Calculated properties

Within RPBE, Ni-for-Al substitution at the Σ7 (321)[1̄11] STGB of CsCl-type NiAl (0.92 nm² per antisite atom) (remark: not checked against measurements) is found to have an energy change on moving the solute from a substitutional site in bulk NiAl to the most stable segregation site of -0.46 eV.